Zr$_{5}$FeSn$_{2}$ (I4/mcm, #140) by r2SCAN+rVV10 -> net spin moment 0.15 μB per atom
YRh2Zn3 (Pmma) by GGA-PBEsol -> net spin moment 0.00 μB per atom
YCo2B2C (I4/mmm) by r²SCAN -> net spin moment 0.00 μB per atom
BN (P6$_{3}$/mmc, #194) by r²SCAN -> net spin moment 0.00 μB per atom